{"compound": "Sc4CoNi2", "space_group": "R-3m", "method": "r2SCAN", "3d orbital population per Sc atom (occupied states)": 1.9, "band center ε_3d − E_F of occupied Sc states [eV]": -1.79, "3d orbital population per Co atom (occupied states)": 7.9, "band center ε_3d − E_F of occupied Co states [eV]": -1.80, "3d orbital population per Ni atom (occupied states)": 8.8, "band center ε_3d − E_F of occupied Ni states [eV]": -2.23}
{"compound": "Zr3CoNiPtAl3", "space_group": "P-6", "method": "r2SCAN", "5d orbital population per Pt atom (occupied states)": 8.9, "band center ε_5d − E_F of occupied Pt states [eV]": -4.09, "3p orbital population per Al atom (occupied states)": 2.4, "band center ε_3p − E_F of occupied Al states [eV]": -2.98}
{"compound": "NbCo2B4", "space_group": "No. 71", "method": "r2SCAN", "4d orbital population per Nb atom (occupied states)": 4.2, "band center ε_4d − E_F of occupied Nb states [eV]": -4.40, "3d orbital population per Co atom (occupied states)": 7.8, "band center ε_3d − E_F of occupied Co states [eV]": -2.19, "2p orbital population per B atom (occupied states)": 2.5, "band center ε_2p − E_F of occupied B states [eV]": -5.44}
{"compound": "MgC2O4", "space_group": "No. 14", "method": "r2SCAN", "2p orbital population per C atom (occupied states)": 1.8, "mean energy of the filled carbon 2p states measured from the valence band edge [eV]": -6.50, "2p orbital population per O atom (occupied states)": 4.8, "mean energy of the filled oxygen 2p states measured from the valence band edge [eV]": -3.47}
{"compound": "Ba2CaAg3Sn4", "space_group": "P-4m2", "method": "r2SCAN", "5p orbital population per Ba atom (occupied states)": 6.0, "band center ε_5p − E_F of occupied Ba states [eV]": -13.59, "4d orbital population per Ag atom (occupied states)": 9.8, "band center ε_4d − E_F of occupied Ag states [eV]": -4.74, "5s orbital population per Sn atom (occupied states)": 1.7, "band center ε_5s − E_F of occupied Sn states [eV]": -6.88}
{"compound": "Er4Pt9Al24", "space_group": "No. 2", "method": "r2SCAN", "5d orbital population per Er atom (occupied states)": 2.4, "band center ε_5d − E_F of occupied Er states [eV]": -2.63, "5d orbital population per Pt atom (occupied states)": 9.0, "band center ε_5d − E_F of occupied Pt states [eV]": -4.63, "3p orbital population per Al atom (occupied states)": 2.2, "band center ε_3p − E_F of occupied Al states [eV]": -3.86}
{"compound": "beta-CrPO4", "space_group": "No. 63", "method": "r²SCAN+U", "3d orbital population per Cr atom (occupied states)": 4.0, "mean energy of the filled chromium 3d states measured from the valence band edge [eV]": -2.52, "3p orbital population per P atom (occupied states)": 1.0, "mean energy of the filled phosphorus 3p states measured from the valence band edge [eV]": -5.97, "2p orbital population per O atom (occupied states)": 5.0, "mean energy of the filled oxygen 2p states measured from the valence band edge [eV]": -3.79}
{"compound": "Mg5AgAu3", "space_group": "No. 193", "method": "r2SCAN", "4d orbital population per Ag atom (occupied states)": 9.9, "band center ε_4d − E_F of occupied Ag states [eV]": -5.17, "5d orbital population per Au atom (occupied states)": 9.8, "band center ε_5d − E_F of occupied Au states [eV]": -5.02}
{"compound": "C14H22O4", "space_group": "No. 4", "method": "r²SCAN+rVV10", "2p orbital population per C atom (occupied states)": 2.8, "mean energy of the filled carbon 2p states measured from the valence band edge [eV]": -4.31, "1s orbital population per H atom (occupied states)": 0.7, "mean energy of the filled hydrogen 1s states measured from the valence band edge [eV]": -4.50, "2p orbital population per O atom (occupied states)": 4.4, "mean energy of the filled oxygen 2p states measured from the valence band edge [eV]": -3.00}
{"compound": "Ba2GeN", "space_group": "No. 62", "method": "r²SCAN+rVV10", "5p orbital population per Ba atom (occupied states)": 6.0, "band center ε_5p − E_F of occupied Ba states [eV]": -13.43, "4s orbital population per Ge atom (occupied states)": 1.6, "band center ε_4s − E_F of occupied Ge states [eV]": -7.60, "4p orbital population per Ge atom (occupied states)": 3.1, "band center ε_4p − E_F of occupied Ge states [eV]": -1.72}
{"compound": "Tl2NpO2Cl4", "space_group": "No. 12", "method": "r²SCAN+U", "6s orbital population per Tl atom (occupied states)": 1.9, "mean energy of the filled thallium 6s states measured from the valence band edge [eV]": -2.65, "6p orbital population per Tl atom (occupied states)": 0.5, "mean energy of the filled thallium 6p states measured from the valence band edge [eV]": -1.99, "6d orbital population per Np atom (occupied states)": 1.8, "mean energy of the filled neptunium 6d states measured from the valence band edge [eV]": -3.16}
{"compound": "Sn4Bi3", "space_group": "No. 166", "method": "r²SCAN+rVV10", "6p orbital population per Bi atom (occupied states)": 3.2, "band center ε_6p − E_F of occupied Bi states [eV]": -2.79}